Calculated properties

r2SCAN meta-GGA predicts that Sr2PtZn6 (space group P-3m1) has a platinum electric field gradient (V_zz) of -0.13 ×10²¹ V/m² and a (V_xx − V_yy)/V_zz at the Pt site of 0.00. r2SCAN meta-GGA gives Hf2V3Pt (space group R-3m, No. 166) a platinum electric field gradient (V_zz) of -12.6 ×10²¹ V/m² and a (V_xx − V_yy)/V_zz at the Pt site of 0.00. r2SCAN meta-GGA gives CaLaAuSi3 (space group Fmmm, No. 69) a gold electric field gradient (V_zz) of 31.3 ×10²¹ V/m², a (V_xx − V_yy)/V_zz at the Au site of 0.13, a magnitude of e²qQ/h at the Au site of 415 MHz and a frequency of the uppermost Au NQR line of 208 MHz. r2SCAN meta-GGA gives Zr3IrPd (space group Cmcm, No. 63) an iridium electric field gradient (V_zz) of -7.60 ×10²¹ V/m², a (V_xx − V_yy)/V_zz at the Ir site of 0.23, a magnitude of e²qQ/h at the Ir site of 150 MHz and a frequency of the uppermost Ir NQR line of 75.6 MHz. r2SCAN meta-GGA predicts that HfRhIrIn (space group I-4m2) has a hafnium electric field gradient (V_zz) of -3.38 ×10²¹ V/m², a magnitude of e²qQ/h at the Hf site of 275 MHz, a frequency of the uppermost Hf NQR line of 59.0 MHz and a rhodium electric field gradient (V_zz) of 0.32 ×10²¹ V/m². r2SCAN meta-GGA gives Y2PdAu (space group P21/m, No. 11) a gold electric field gradient (V_zz) of -16.8 ×10²¹ V/m² and a (V_xx − V_yy)/V_zz at the Au site of 0.73. r2SCAN meta-GGA predicts that Nb2Co3Ir (space group P63/mmc) has an iridium electric field gradient (V_zz) of -5.09 ×10²¹ V/m², a (V_xx − V_yy)/V_zz at the Ir site of 0.22, a magnitude of e²qQ/h at the Ir site of 100 MHz and a frequency of the uppermost Ir NQR line of 50.6 MHz. r2SCAN+U predicts that AlCrIrO6 (space group P42nm, No. 102) has an iridium electric field gradient (V_zz) of -32.7 ×10²¹ V/m², a (V_xx − V_yy)/V_zz at the Ir site of 0.85, a magnitude of e²qQ/h at the Ir site of 646 MHz and a frequency of the uppermost Ir NQR line of 360 MHz.